At the r2SCAN level, Cr_Si substitutional defect at a 90° Shockley partial with Si core in SiC [F4̄3m] (Burgers vector 1/6⟨112⟩, line along ⟨110⟩, glide plane (111), core structure: glide set, with the double-period reconstruction, one defect per 12.3 Å of line) (remark: this method missed its lab check in Si) shows an E_b to the dislocation (E_b > 0 attractive), E_F at midgap, q_core = +1, q_bulk = 0 of 0.92 eV, a binding energy to the dislocation in charge state +1 (positive = attractive) of 1.71 eV and a binding energy to the dislocation in charge state 0 (positive = attractive) of 0.58 eV.